Computed values

Formula	Space group	Case	Method	Remark	Isotropic ⁹¹Zr hyperfine coupling a [MHz]
monoclinic ZrO₂	P2₁/c	V(O)–La(Zr) pair, charge 0, spin 1/2, on the O site with 3 Zr at a mean 2.09 Å, about C1 symmetry, nucleus: Zr with 7 O at 2.04 to 2.29 Å, 3.46 Å from the atom with the most spin	PBEsol on HSE06 geometries	hardly checked against measurements for such a metal; much of the isotropic part may be the PAW potential's error; the isotropic part is numerically unsure by about 3 MHz; the orbital term is left out, and may be large; the isotropic part lacks core polarization	-9.18
HfZrO₄	Pc	Oᵢ–Si(Hf) pair, polar orthorhombic phase, Hf and Zr in alternate (001) planes, charge -1, spin 1/2, about C1 symmetry, nucleus: Zr with 8 O at 2.10 to 2.39 Å, 2.14 Å from the atom with the most spin	HSE	this charge is never the stable one; the isotropic part is numerically unsure by about 3 MHz; the isotropic part lacks core polarization	12.1